| compound | space group | functional | result |
|---|---|---|---|
| inverse Heusler Fe$_2$CoSi (210) | - | r2SCAN | vacuum work function 4.34 eV |
| Pd$_6$GaSb | P4/mmm, #123 | r2SCAN | mass per unit volume 11.18 g/cc; energy relative to the most stable decomposition products 26 meV/atom; cohesion energy 4.19 eV per atom; N(E$_F$) 0.26 per eV per atom |